Simulation summary

| formula | space group | system | method | remark | result |
|---|---|---|---|---|---|
| LaFe2SbO6 | R32 | on the lattice of LaSc2SbO6 | GGA-PBE | - | mean nearest-neighbor separation 2.140 Å; mean bond length between the Fe site and its 6 nearest neighbours 2.098 Å |
| Sn2GeSiO8 | Pm | (001) plane strained biaxially by +1.5%, remaining dimensions unchanged | PBE+D3(BJ) | - | CBM effective mass 0.18 m_e |
| Ti2CoNi3Si6 | Amm2 | +3% uniaxial strain along [001] | GGA-PBE | - | atomic volume 14.2 A^3/atom |
| Y2GeSiO7 | Cm | +1.5% uniaxial strain along [001] | r2SCAN meta-GGA | - | computed lowest direct band-gap energy E_dir 4.968 eV |
| InGaS2 | P-6m2 | - | PBE+D3(BJ) | - | formation enthalpy -0.63 eV per atom |
| RuNi2Ga | Fm-3m | - | GGA-PBE | - | a-axis lattice constant 5.859 Å; calculated density 9.519 g/cm3; mean nearest-neighbor separation 2.537 Å; min. Ga–1NN distance 2.537 Å; longest Ga–neighbour distance in the first coordination sphere 2.537 Å |
| Sr3HfTi2O9 | P4/mmm | - | DFT-LDA | - | hole effective mass (harmonic mean over directions) 1.429 m_e |
| NiAgCu2 | P-3m1 | - | PET-OMat-S (machine-learned potential) | - | polycrystalline shear modulus in the Voigt-Reuss-Hill approximation 46.24 GPa; E_Hill 124.6 GPa; C11 211.1 GPa; C12 117.2 GPa; C13 88.17 GPa; C33 217.7 GPa |
| cesium hexafluorostannate (Cs2SnF6) | Fm-3m | - | PET-MAD-S 1.6 (machine-learned potential) | - | bulk modulus K 18 GPa |
| Li4AgF5 | R-3m | +2% (0001) biaxial strain | PET-MAD-S 1.6 (machine-learned potential) | - | ΔE vs. the undeformed cell 3.488 meV/atom; mean biaxial stress (tension positive) 2.924 GPa |
| Li2HfWS6 | R3 | - | PET-MAD-S 1.6 (machine-learned potential) | - | C11 72.46 GPa; C12 27.98 GPa; C13 32.92 GPa; C33 97.70 GPa; C44 4.09 GPa |
| MoGeC2 | P63mc | at 6 GPa | GGA-PBE | - | a-axis lattice constant 3.172 Å; c-axis length 11.31 Å; calculated density 6.494 g/cm3; mean nearest-neighbor separation 1.989 Å |
| Cs2PbGeCl6 | Fm-3m | - | GGA-PBEsol | - | a-axis lattice constant 10.83 Å; calculated density 3.969 g/cm3; mean nearest-neighbor separation 2.869 Å |
| Ti3WIrCu5 | Amm2 | - | BLYP | - | atomic volume 14.7 A^3/atom |
| antimony telluride (Sb2Te3) | - | 2D sheet | HSE06@PBE | - | ionization energy 4.92 eV |
| NaBrF | I4/mmm | - | DFT-LDA | - | calculated density 3.779 g/cm3; mean nearest-neighbor separation 2.257 Å; a-axis lattice constant 3.415 Å; c-axis length 18.38 Å; mean bond length between the Na site and its 5 nearest neighbours 2.381 Å |
| Ba2CaB2O6 | C2/m | (001) plane strained biaxially by -3%, remaining dimensions unchanged | GGA-PBEsol | - | mean nearest-neighbor separation 1.693 Å; min. O–1NN distance 1.375 Å; longest O–neighbour distance in the first coordination sphere 1.382 Å |
| Ba3WS6 | Fm-3m | - | TPSS | doubtful: the gap is so narrow that the bands may be crossed or inverted | computed bandgap 0.12 eV |
| ZnSn5O6 | Pm | at 2.5 GPa | r2SCAN+D3(BJ) | - | average DOS within approximately ±0.4 eV of the Fermi level 0.072 states/eV per atom |
| Zr3O | R32 | - | DFT-LDA | - | average DOS within approximately ±0.4 eV of the Fermi level 0.633 states/eV per atom |
| Hf4Al3C6 | P6_3/mmc | - | r2SCAN meta-GGA | - | formation enthalpy -0.86 eV per atom |
| NbPtSe2Te2 | P2/m | - | rev-vdW-DF2 | - | mean bond length between the Nb site and its 6 nearest neighbours 2.678 Å |
| GeBi2Te4 | - | 2D sheet | DFT-LDA | doubtful | ionization energy 5.47 eV |
| Zr4CAs4 | I4/mmm | -2.4% biaxial strain in the (001) plane | GGA-PBEsol | - | lowest optical phonon frequency at Γ (imaginary shown as negative) -81.62 cm⁻¹ |